Computed values

Calculations on cubic CuPdSnY (No. 216) with DFT (r2SCAN) yield a L* of 82, an a* of -2, a b* of 21 and a CIE 1976 a,b chroma of 22.
With DFT (r2SCAN), we obtain for HfPd5In4 (P4/mmm) (remark: metallic, and in good metals electrons carry most of the heat) a K/G of 3.45, a longitudinal sound velocity of 4.08 km s⁻¹, a speed of sound (transverse waves) of 1.87 km s⁻¹, a Debye velocity of 2.11 km s⁻¹, a θD of 240 K and a minimum lattice thermal conductivity of 0.64 W/(m·K).
Calculations on trigonal H₆KNiRb (No. 156) with r²SCAN+rVV10 yield a mean Bader atomic volume of rubidium of 27.4 Å3, a mean Bader atomic volume of potassium of 21.7 Å3, a mean Bader atomic volume of nickel of 11.8 Å3 and a mean Bader atomic volume of hydrogen of 10.3 Å3.
With DFT (r2SCAN), we obtain for monoclinic Cu₄Rh₃Zr₂ (No. 12) an unscreened Drude plasma frequency ħω_p of 3.34 eV, a minimum Drude plasma frequency over polarization directions of 3.24 eV, a lowest plasmon frequency of 13.20 eV, a total solar absorptance of an opaque surface of 43 %, a daylight transmittance of a 10 nm film of 17 % and a spectral width of the hyperbolic regime of 0.00 eV.
With DFT (r2SCAN), we obtain for orthorhombic AlCoIrY₂ (No. 44) a bulk resistivity times mean free path along the axis where the product is largest of 28.5 ×10⁻¹⁶ Ω m² and a transport spin polarization Pt of 49 %.
With r²SCAN+rVV10 shifted to the HSE06 gap, we obtain for InGaSe3 (C2/m) a calculated absorption onset relative to the band gap of 0.18 eV, a direct absorption onset at α = 10 μm⁻¹ of 2.38 eV, a direct absorption coefficient at 589 nm of 2.5 per μm and an ideal solar cell efficiency for a 0.5 μm thick absorber with direct absorption only of 25.8 %.
With DFT (r2SCAN), we obtain for Sr2Mg4Au3In (P-4m2) (remark: metallic, and in good metals electrons carry most of the heat) a K/G of 4.55, a longitudinal sound velocity of 3.13 km s⁻¹, a speed of sound (transverse waves) of 1.29 km s⁻¹, a Debye velocity of 1.46 km s⁻¹, a θD of 150 K and a minimum lattice thermal conductivity of 0.38 W/(m·K).
With DFT (r2SCAN), we obtain for tetragonal AuRh₂Ta (No. 123) a Ta 5d electron count per atom (filled states) of 3.7, a centre of gravity of the occupied Ta 5d states with respect to the Fermi energy of -4.03 eV, a Rh 4d electron count per atom (filled states) of 8.3, a centre of gravity of the occupied Rh 4d states with respect to the Fermi energy of -3.25 eV, an Au 5d electron count per atom (filled states) of 9.5 and a centre of gravity of the occupied Au 5d states with respect to the Fermi energy of -5.93 eV.
Calculations on tetragonal CaMg₃₀NbO₃₂ (No. 123) with r²SCAN shifted to the HSE06 gap yield a long-wavelength refractive index of 1.75, an ε∞ of 3.05, a refractive index n (λ = 589 nm) of 1.77, a birefringence in the long-wavelength limit of 0.025, a Δn(589 nm) of 0.034 and a direct absorption onset at α = 1 μm⁻¹ of 3.10 eV.
With DFT (r2SCAN), we obtain for tetragonal Ca₂SrZn (No. 99) a L* of 87, an a* of -2, a b* of 22 and a CIE 1976 a,b chroma of 22.
Calculations on monoclinic Ag₂Ca₈Rh (No. 12) with DFT (r2SCAN) yield an electronic density of states at the Fermi level N(EF) of 0.86 per eV per atom.
With hybrid DFT (HSE06), we obtain for monoclinic Cl₆IrSr (No. 12) a largest sphere-integrated Ir moment magnitude of 0.56 μB.
With DFT (r2SCAN), we obtain for rhombohedral BiF₆Ga (No. 148) a Bi 6s electron count per atom (filled states) of 1.9, a centroid of the occupied Bi 6s PDOS (E_VBM = 0) of -6.82 eV, a Bi 6p electron count per atom (filled states) of 0.9, a centroid of the occupied Bi 6p PDOS (E_VBM = 0) of -3.84 eV, a Ga 4s electron count per atom (filled states) of 0.4 and a centroid of the occupied Ga 4s PDOS (E_VBM = 0) of -5.92 eV.
Calculations on tetragonal As₂NiPdSr (No. 119) with DFT (r2SCAN) yield a mean Bader atomic volume of strontium of 17.9 Å3, a mean Bader atomic volume of nickel of 14.4 Å3, a mean Bader atomic volume of palladium of 18.9 Å3 and a mean Bader atomic volume of arsenic of 21.5 Å3.
With DFT (r2SCAN), we obtain for tetragonal AgPd₆Sc (No. 123) a B0 of 158 GPa.
Calculations on orthorhombic Ag₃Ba (No. 62) with DFT (r2SCAN) yield an electronic density of states at the Fermi level N(EF) of 0.34 per eV per atom.